{"formula": "BaMgZn2F8", "sg": "P-1", "xc": "DFT (r2SCAN)", "nearest neighbours (Zn–F) [Å]": 1.92, "nearest neighbours (Mg–F) [Å]": 1.97, "nearest neighbours (Ba–F) [Å]": 2.57}
{"formula": "Mg3Ru2IrSn3", "sg": "P-62m", "xc": "DFT (r2SCAN)", "remark": "metallic, and in good metals electrons carry most of the heat", "bulk over shear modulus": 2.30, "longitudinal sound speed [km/s]": 4.72, "transverse sound speed [km/s]": 2.48, "mean sound speed [km/s]": 2.77, "Debye temperature [K]": 318, "minimum lattice thermal conductivity [W/(m K)]": 0.80}
{"formula": "Zr2Pd2Bi", "sg": "P4/mbm", "xc": "DFT (r2SCAN)", "volume [Å³/atom]": 20.2}
{"formula": "KGd2CuMo4O16", "sg": "C2/c", "xc": "DFT (r2SCAN)", "log moment slope with log volume": 0.01, "hydrostatic bulk modulus [GPa]": 55.6}